Simulation summary

| Formula | Space group | Case | expt. | Theory | Remark | Calculated widest band gap in the vicinity of the Fermi level [eV] | Calculated E$_{LUMO}$ − E$_{HOMO}$ [eV] |
|---|---|---|---|---|---|---|---|
| ordered Pb$_2$SnS$_{1.5}$Se$_{1.5}$ | Pmm2 | - | - | PBE0 | doubtful: the k-mesh, or the interpolation on it, may be too coarse | 0.876 | 0.876 |
| Sr$_3$La$_4$O$_9$ (strontium lanthanum oxide) | R3 | neutral oxygen monovacancy (VO) (site 2 of 3), simulation box of 32 atoms | - | B3LYP | - | 2.639 | 1.336 |
| Hf4ZrS9Se | P3m1 | - | - | rVV10 | - | 0.446 | 0.446 |
| monoclinic Ga$_2$S$_3$ | Cc | tellurium dopant on a sulfur site (TeS) (site 2 of 3), 1/18 substitution | undoped Ga2S3 (Cc): band gap 3.2 eV | DFT-HSE06 | - | 2.136 | 2.136 |